DFT results

Calculations on an In atom (bonded to 6 O; to 5 O without the defect; 2.55 Å from the defect) at interstitial H (charge -1; as a hydroxyl; nearest metals Zn at 2.3 Å, Zn at 2.5 Å, In at 2.6 Å, In at 2.6 Å and Ga at 3.0 Å) in a-InGaZnO4 cooled at a rate of 3 × 10¹² K/s with HSE06 on r2SCAN geometries (remark: such values missed their lab check, which had only other elements; a learned potential made the glass; it may ionize in a larger cell; metals trap two of the electrons, and in HSE06 such forms are almost never as stable as charge +1) yield a ¹¹⁵In C_Q of -188 MHz.